DFT results

An interstitial fluorine atom in hexagonal lanthanum(III) oxide was studied in DD-RSH-CAM, where its distance from the F atom to its nearest neighbour, O (charge -1) equals 2.57 Å.